When molybdenum zirconium nitride (Mo2ZrN3) (space group P-3m1) (-2% equibiaxial strain in (0001)) is calculated with PBE, the out-of-plane strain normal to (0001) is 1.424 %. We ran LDA on YScNi2Ga10 intermetallic (space group Pmmm) (shear strain of +3% between the [100] and [001] directions) and found that its mean nearest-neighbour (NN) spacing is 2.531 Å, its shortest Sc nearest-neighbour distance is 2.815 Å and its largest Sc–ligand distance in the first coordination shell is 2.912 Å. We ran PBE+D3(BJ) on Ge5SiP6 (space group Cm) (ε_[100] = -1.2%, uniaxial) and found that its energy relative to the unstrained structure is 0.372 meV atom⁻¹ and its σ (uniaxial, tension positive) is -0.471 GPa. We ran rigid-ion Morse (force field) on calcium zinc oxide (Ca3ZnO4) (space group Pm-3m) and found that its elastic Debye temperature θ_D is 591.1 K. We ran r2SCAN+rVV10 on ordered InP0.5As0.5 (space group Pmn21) and found that its average volume per atom is 27 A^3/atom. We ran PBEsol on ordered Hf0.5Zr0.5C (space group R-3m) (+2% equibiaxial strain in (0001)) and found that its out-of-plane strain normal to (0001) is -1.165 %. When magnesium nickel oxide (MgNiO2) (space group R-3m) is calculated with PBEsol (remark: doubtful: it includes the strain energy of another functional's geometry), the formation energy from the elements is -1.7 eV per atom. We ran r2SCAN on hafnium tin oxide (HfSnO4) (space group P-4m2) (remark: doubtful: it includes the strain energy of another functional's geometry) and found that its formation energy from the elements is -2.8 eV per atom.